DFT results

PBEsol+DMFT run on Co2FeAl [Fm-3m], Ru substituting for Co, 25% Ru finished: largest lasting moment of a d shell in the paramagnet = 2.565 μB, largest instantaneous moment of a d shell = 2.786 μB
DFT-PBEsol run on Sc6ZrSe8 [I4/mmm, tetragonal], neutral Se vacancy defect (6-fold site), 30-atom cell, from the pure elements (remark: doubtful) finished: formation energy = 3.64 eV